According to HSE06 hybrid DFT, Cu2MgO2S2Sr2 in I4/mmm has a ΔEf of -1.84 eV atom⁻¹.
At the r2SCAN meta-GGA level, Ba2CoF6 (barium cobalt fluoride) in Cmce shows a ΔEf of -3.55 eV atom⁻¹.
At the r2SCAN+rVV10 level, Mg3N2 in Ia-3 shows a ΔEf of -0.98 eV atom⁻¹. In experiments on it, the formation enthalpy is -461.5 kJ/mol, or -0.9566 eV/atom (cubic, 298 K).
At the r2SCAN meta-GGA level, AsO56Ti8V15 in R3 shows a ΔEf of -2.70 eV atom⁻¹.